DFT results

Crystal & Case & Functional & Remark & ¹⁷O NMR quadrupolar coupling parameter C_Q [MHz] \\
\hline
amorphous-phase InGaZnO$_4$ & O atom (bonded to 2 In, 1 Ga and 1 Zn; 3.36 Å from the defect) at an O vacancy (charge 0; the missing O was bonded to 2 In and 1 Zn; nearest metals In at 1.8 Å, In at 1.8 Å, Zn at 2.9 Å, Zn at 3.4 Å and Ga at 3.6 Å) & HSE06 on r2SCAN geometries & such values missed their lab check; a learned potential made the glass & 2.54 \\